* MoWCo4 (P-6m2): EAM (force field) isotropic shear modulus μ (Hill approximation) 67.18 GPa, isotropic Young's modulus in the Voigt–Reuss–Hill (VRH) scheme 180.7 GPa, C11 301.8 GPa, C12 147.3 GPa, C13 137.6 GPa, C33 303.1 GPa
* Hf₅S₆Se₂Te₂ (Cm), +2% uniaxial strain along [100], other dimensions held: PBE+D3(BJ) E_strain 1.793 meV/atom, uniaxial normal stress (compression negative) 1.263 GPa
* SrHfS₆, 2D sheet: PET-MAD-S 1.6 (machine-learned potential) lowest ω_opt(Γ) (< 0 if imaginary) 49.56 cm^-1
* MgI2 (R-3m), +1.5% biaxial strain in the (0001) plane: PBE+D3(BJ) lowest ω_opt(Γ) (< 0 if imaginary) 64.08 cm^-1
* HfTaSi₂O₈ (C2/m): LDA (remark: doubtful: it includes the strain energy of another functional's geometry) formation energy from the elements -3.14 eV per atom
* HgCoV₃O₁₀ (C2/m): PBE+U maximum local spin moment 3.010 Bohr magnetons
* WTiCSi (R3m): WC DOS near EF (about ±0.2 eV) 0.718 states/eV per atom, average electron speed at the Fermi level 3.797 10⁵ m/s
* TiMoC (P3m1): MACE-MPA-0 (machine-learned potential) incompressibility 269 GPa
* Cd5SSe2Te2 (R3m): Stillinger-Weber (force field) (remark: without LO-TO splitting) highest phonon wavenumber at q = 0 (without LO–TO splitting) 346 cm^-1
* Cd₂HfGeO₆ (R3): PBE V/N 12.7 Å^3/atom
* spinel CdIn₂O₄ (Fd3̄m), +2.25% biaxial strain in the (110) plane, other dimensions held: PBE (remark: doubtful) hole effective mass mh* harmonically averaged over directions 1.774 mₑ
* BaBi₂Te₄, 2D sheet: HSE03 computed smallest valence-to-conduction band gap at the same k-point 1.796 eV
* RbNbS₃ (Amm2): SevenNet-l3i5 (machine-learned potential) (remark: without LO-TO splitting) highest phonon wavenumber at q = 0 (without LO–TO splitting) 410 cm^-1
* PbZnSSe (P3m1): MACE-MPA-0 (machine-learned potential) (remark: without LO-TO splitting) highest phonon wavenumber at q = 0 (without LO–TO splitting) 224 cm^-1
* NiCu₅ (P4/mmm): MEAM (force field) V/N 11.6 Å^3/atom
* TiO₂ (P3₂21), +0.8% biaxial strain in the (0001) plane: Buckingham (force field) E_strain 0.321 meV/atom, mean in-plane stress σ∥ (positive = tensile) 0.291 GPa
* AgCu₂Sn (Pmm2), -2.25% uniaxial strain along [001]: PBEsol DOS near EF (about ±0.2 eV) 0.272 states/eV per atom, E_strain 1.884 meV/atom, uniaxial normal stress (compression negative) -1.780 GPa
* CoIr₂NiSi₄ (Pm): MS2 DOS near EF (about ±0.2 eV) 0.288 states/eV per atom
* LaAlSi₂O₇ (C2): PBEsol computed smallest valence-to-conduction band gap at the same k-point 4.670 eV
* Sc₂GaAl₃N₆ (Cm), -0.5% uniaxial strain along [100]: MACE-MPA-0 (machine-learned potential) E_strain 0.159 meV/atom, uniaxial normal stress (compression negative) -1.058 GPa
* NbMoCu6 (P-6m2), at 8 GPa: r2SCAN volume change -3.943 %
* half-Heusler ZrPtSn: PBEsol polycrystalline Poisson's ratio ν (Hill average) 0.299, vL (polycrystal) 4.770 km s⁻¹, aggregate shear-wave velocity VS 2.555 km s⁻¹, ΘD (elastic) 306.9 K
* B₂Te₅ (I4/m): LDA incompressibility 31 GPa
* TaW4 (R-3m): PBE DOS near EF (about ±0.2 eV) 0.388 states/eV per atom